Computed values

We ran SevenNet-0 (machine-learned potential) on Mg$_5$S$_3$Se$_2$ (Cm) and found that its shear modulus (Hill average) is 19.59 GPa, its Young's modulus (Hill average) is 52.02 GPa, its Poisson's ratio (Hill average) is 0.328, its longitudinal speed of sound in a polycrystal is 5.491 km/s, its transverse speed of sound in a polycrystal is 2.780 km/s and its elastic Debye temperature is 319.0 K.